Computed values

| Crystal | Case | Theory | Remark | Equilibrium charge state with EF = E_VBM of Si0.75Ge0.25 [e] | Stable defect charge state at EF = EC of Si0.75Ge0.25 [e] |
|---|---|---|---|---|---|
| a Si dangling bond (backed by two O and one Si) near the interface of SiO2 on Si0.75Ge0.25(110) strained to Si | 1.4 Å into the amorphous SiO2 from interface 1 | HISS | one site in one model; shallow levels aren't counted | 1 | 0.00 |